Computed values

r²SCAN+rVV10 run on W(NtBu)2(NMe2)2 adsorbed on fluorinated β-Ga2O3(010), with 2.9 terminal F and 8.7 bridging F per nm², adsorbed without dissociation, 0.49/nm² (remark: not checked against measurements; the surface is metastable, as it has a lower form) finished: E_ads (negative for stable adsorption) = -3.27 eV